Computed values

rev-vdW-DF2 run on surface reaction cyclo[CCHCH(O)CHCHCH](ads) → cyclo[CCCH(O)CHCHCH](ads) + H(ads) on Mo(110) finished: dTS(C-H), breaking bond = 1.49 Å, TS imaginary mode frequency with a frozen slab (absolute value) = 1006 cm⁻¹, q_ads(TS), net Bader charge = -2.03 e, zero-point energy correction to the forward activation energy = -0.14 eV
r2SCAN run on platinum silicide (PtSi) (#62), isolated [100] wire in vacuum, 0.64 nm in diameter,, 12 atoms per unit cell, composition Pt6Si6, T = 300 K, transport along the wire axis (remark: not checked against measurements; partly reconstructed from the ideal cut; gapped, so only thermal carriers conduct and the value is very unsure) finished: Sharvin conductance = 0.0067 G₀, specific ballistic conductance Gb/A = 0.0016 ×10¹⁵ S/m², ballistic conductance per area normalized to the bulk value = 0.0035, CRTA conductivity divided by the bulk value at identical τ = 0.0007